Compound & Case & Functional & Result \\
\hline
[WO$_3$(C$_2$H$_4$O$_2$)(H$_2$O)]2- in aqueous media & distorted octahedral, singlet, ligand bound by 2 alcohol O; ligand, in any protonation state: ethylene glycol & B3LYP-D4/C-PCM with no outer waters & O-H bond length of the most positive H 0.970 Å; zero-point energy 249.6 kJ/mol; coordination number of W 6 \\
[Cd(C$_2$H$_3$O$_2$)(OH)(H$_2$O)$_3$] species in an aqueous medium & distorted trigonal bipyramidal, singlet, ligand bound by 1 carboxyl O; ligand, in any protonation state: acetate & B3LYP-D4/C-PCM with no outer waters & O-H bond length of the most positive H 0.971 Å; zero-point energy 350.9 kJ/mol; coordination number of Cd 5 \\
[Hf(C$_5$H$_7$NO$_4$)(OH)$_2$(H$_2$O)$_2$] species in an aqueous medium & distorted pentagonal bipyramidal, singlet, ligand bound by 1 amine N and 2 carboxyl O; ligand, in any protonation state: L-glutamate & B3LYP-D4/C-PCM with no outer waters & O-H bond length of the most positive H 0.971 Å; zero-point energy 541.3 kJ/mol; coordination number of Hf 7 \\
aqueous [Pt(NH3)2(OH)4] & octahedral, singlet & B3LYP-D4/C-PCM with no outer waters & O-H bond length of the most positive H 0.970 Å; zero-point energy 346.3 kJ/mol; coordination number of Pt 6 \\
aqueous [Pt(C3H2O4)(OH)2(H2O)2] & octahedral, singlet, ligand bound by 2 carboxyl O; ligand, in any protonation state: malonate & B3LYP-D4/C-PCM with no outer waters & O-H bond length of the most positive H 0.977 Å; zero-point energy 351.6 kJ/mol; coordination number of Pt 6 \\
[As(C$_4$H$_2$O$_6$)(OH)$_3$]2- in aqueous media & octahedral, singlet, ligand bound by 2 alcohol O and 1 carboxyl O; ligand, in any protonation state: L-tartrate & B3LYP-D4/C-PCM with no outer waters & O-H bond length of the most positive H 0.971 Å; zero-point energy 293.1 kJ/mol; coordination number of As 6 \\
aqueous [Ce(C$_2$HO$_4$)(H$_2$O)$_8$]³⁺ ion & capped square antiprismatic, singlet, ligand bound by 1 carboxyl O, protonated at carboxyl O; ligand, in any protonation state: oxalate & B3LYP-D4/C-PCM with no outer waters & O-H bond length of the most positive H 0.979 Å; zero-point energy 615.3 kJ/mol; coordination number of Ce 9 \\
aqueous species Y(SO$_4$)$_2$(H$_2$O)$_7$⁻ & capped square antiprismatic, singlet, ligand bound by 2 sulfuryl O; ligand, in any protonation state: sulfate & B3LYP-D4/C-PCM with no outer waters & O-H bond length of the most positive H 0.970 Å; zero-point energy 543.0 kJ/mol; coordination number of Y 9 \\